bare TiN(100) surface, reaction W(CO)6 → W(CO)5* + CO* at a full inhibitor layer of butanethiol (bound by BuSH → C4H9S* + ½ H2; 5.6 per nm²), less one molecule per cell,, 1.78 nm² of surface per supercell | r²SCAN+rVV10 (remark: an unconfirmed saddle; the reference layer relaxed to a lower form) | transition-state Bader charge of the reacting Ti atom 1.90 e | transition-state Bader charge of the reacting W atom 1.68 e | transition-state Bader charge of the reacting C atom 0.95 e